First-principles data

Calculations on a cubic VN(100)/cubic AuZn(100) junction with r2SCAN+rVV10 yield a work of separation W_sep of 1.39 J m⁻², a shortest nearest-neighbor distance across the interface of 2.15 Å and a Φ(VN) − Φ(AuZn) of -0.33 eV.

Calculations on a monoclinic NbSb2(10-1)/X1-La2SiO5(10-1) junction with r2SCAN+rVV10 yield a shortest nearest-neighbor distance across the interface of 2.26 Å and an interface dipole (ID) of 0.60 eV.

With r2SCAN+rVV10, we obtain for Zr(0001)/LaScO3(100) (remark: this method failed a lab check: a work of adhesion's change between two substrates) a work of separation W_sep of 2.09 J m⁻², a W_adh (upper limit 2 × metal surface energy) of 2.09 J m⁻² and a wetting angle θ of 86 deg.

Calculations on a cubic AgSbF6(110)/cubic CsPbF3(110) junction with r2SCAN+rVV10 yield a work of separation W_sep of 0.56 J m⁻², a shortest nearest-neighbor distance across the interface of 2.22 Å and an interface dipole (ID) of 1.42 eV.

Calculations on orthorhombic ZnGeN2(100) with a hexagonal MgB2(0001) overlayer with r2SCAN+rVV10 with HSE06 band edges (remark: this method failed a lab check: a barrier's change between two metals on one substrate) yield a barrier height ΦBn of 0.67 eV and a barrier height ΦBp of 2.59 eV.

With r2SCAN+rVV10 with HSE06 band edges, we obtain for a tetragonal CuGaSe2(110)/perovskite GdGaO3(001) heterostructure (remark: 4f levels left out) a valence band offset Ev(CuGaSe2) − Ev(GdGaO3) of 2.80 eV and a conduction band offset Ec(CuGaSe2) − Ec(GdGaO3) of -1.66 eV.

Calculations on a tetragonal CuInS2(110)/cubic SiGe(110) heterostructure with HSE06 (remark: not checked against measurements) yield a valence band offset Ev(CuInS2) − Ev(SiGe) of -0.94 eV and a conduction band offset Ec(CuInS2) − Ec(SiGe) of -0.77 eV.

Calculations on tetragonal SrO2(001) with a tetragonal PdHg(101) overlayer with r2SCAN+rVV10 with HSE06 band edges (remark: this method failed a lab check: a barrier's change between two metals on one substrate) yield a barrier height ΦBn of 2.61 eV and a barrier height ΦBp of 2.10 eV.

Calculations on a cubic HfO2(110)/monoclinic ScAl3N4(010) [wurtzite (11-20)] junction with r2SCAN+rVV10 yield a work of separation W_sep of 2.17 J m⁻², a shortest nearest-neighbor distance across the interface of 1.78 Å and an interface dipole (ID) of -0.48 eV.

Calculations on amorphous Al0.8Si0.2O1.16N0.29 on GaN with r2SCAN with hybrid band edges (remark: a learned potential made the glass) yield a hole barrier height of 0.361 eV.

With r2SCAN with hybrid band edges, we obtain for amorphous Al0.6Ga0.4O1.5 on monolayer MoS2 (remark: a learned potential made the glass; this method failed its lab check) an electron barrier height of 1.275 eV and a hole barrier height of 2.723 eV.

With HSE06+SOC, we obtain for Zn0.3125Mg0.6875S0.0625Se0.9375/Cd0.0625Mg0.9375S0.8125Te0.1875 on InP(001) a conduction band offset Ec(Cd0.0625Mg0.9375S0.8125Te0.1875) − Ec(Zn0.3125Mg0.6875S0.0625Se0.9375) of 0.240 eV, a valence band offset Ev(Zn0.3125Mg0.6875S0.0625Se0.9375) − Ev(Cd0.0625Mg0.9375S0.8125Te0.1875) of -0.051 eV, a calculated energy gap of Zn0.3125Mg0.6875S0.0625Se0.9375 of 3.008 eV and a calculated energy gap of Cd0.0625Mg0.9375S0.8125Te0.1875 of 3.196 eV.

Calculations on trigonal MgBr2(0001) with an α-Ga(001) overlayer with r2SCAN+rVV10 with HSE06 band edges (remark: this method failed a lab check: a barrier's change between two metals on one substrate) yield a barrier height ΦBn of 1.56 eV and a barrier height ΦBp of 3.90 eV.

With r2SCAN+rVV10 with HSE06 band edges, we obtain for rhombohedral RbDyS2(10-14) with a cubic Ti2C(110) overlayer (remark: this method failed a lab check: a barrier's change between two metals on one substrate; 4f levels left out) a barrier height ΦBn of 1.24 eV and a barrier height ΦBp of 1.90 eV.

Calculations on LaSc0.25In0.75O3/Ba0.5Sr0.5HfO3 on Ba0.5Sr0.5HfO3(001) with a dielectric-dependent hybrid+SOC (remark: this method failed a lab check: barrier for electrons) yield a conduction band offset Ec(Ba0.5Sr0.5HfO3) − Ec(LaSc0.25In0.75O3) of 0.104 eV.

Calculations on P212121 BaGeO3(001) on Fm-3m CaSe(100) with r2SCAN+rVV10 yield a work of separation W_sep of 0.58 J m⁻², a shortest nearest-neighbor distance across the interface of 2.34 Å and an interface dipole (ID) of -1.25 eV.

With r²SCAN, we obtain for N-for-Si substitution at the TiSi2(010)/Si(001) interface, TiSi2 in the C54 phase (1.35×10¹⁴ per cm²) (remark: another sort of site lies lower; a nearly equal site gives another shift; an idealized interface; this method failed its lab check) an n-type Schottky barrier ΦBn of 0.53 eV and a p-type Schottky barrier height of 0.25 eV.

Calculations on NiSi2 on Ge(111) with r2SCAN with HSE06 band edges yield a barrier height ΦBn of 0.57 eV and a barrier height ΦBp of 0.08 eV.

With HSE06+SOC, we obtain for the CdSe0.625Te0.375/CdSe0.75Te0.25 heterojunction on a (001) CdSe0.75Te0.25 substrate a conduction band offset Ec(CdSe0.75Te0.25) − Ec(CdSe0.625Te0.375) of -0.078 eV, a valence band offset Ev(CdSe0.625Te0.375) − Ev(CdSe0.75Te0.25) of 0.137 eV, a calculated energy gap of CdSe0.625Te0.375 of 1.126 eV and a calculated energy gap of CdSe0.75Te0.25 of 1.186 eV.

Experiment gives the interface of MgO with SrTiO3 a valence band offset of 0 eV (in size). Calculations on a cubic SrTiO3(100)/rock-salt MgO(100) heterostructure with r2SCAN+rVV10 with HSE06 band edges yield a valence band offset Ev(SrTiO3) − Ev(MgO) of -0.43 eV and a conduction band offset Ec(SrTiO3) − Ec(MgO) of -3.78 eV.

Calculations on a rhombohedral Ni3C(10-14)/cubic Rb2PtCl6(100) junction with r2SCAN+rVV10 (remark: this method failed a lab check: work of separation) yield a work of separation W_sep of 0.42 J m⁻².

Calculations on Y5Ge3 on Ge(111) with r²SCAN yield a specific interfacial energy of -0.05 J m⁻².

With r2SCAN+rVV10 with HSE06 band edges, we obtain for hexagonal CdSe(0001)A with a hexagonal Zr(0001) overlayer (remark: this method failed a lab check: a barrier's change between two metals on one substrate) a barrier height ΦBn of -0.33 eV and a barrier height ΦBp of 1.79 eV.

With r2SCAN+rVV10, we obtain for a hexagonal Ni3N(0001)/cubic LaZn(111) junction a work of separation W_sep of 3.42 J m⁻², a shortest nearest-neighbor distance across the interface of 2.05 Å and a Φ(Ni3N) − Φ(LaZn) of 3.11 eV.